Simulation summary

- hexagonal In$_3$Au$_3$Pd$_2$ in P$\bar{6}$2m: r2SCAN formation energy -0.36 eV/atom
- tetragonal Pt$_5$Ni in P4/mmm: PBEsol formation energy -0.03 eV/atom
- monoclinic Sn$_2$Mg$_2$P$_3$As in C2: PET-MAD-S 1.6 (machine-learned potential) formation energy -0.41 eV/atom
- tetragonal SnCdPb$_2$Te$_4$ in I4/mmm: PET-MAD-S 1.6 (machine-learned potential) formation energy -0.42 eV/atom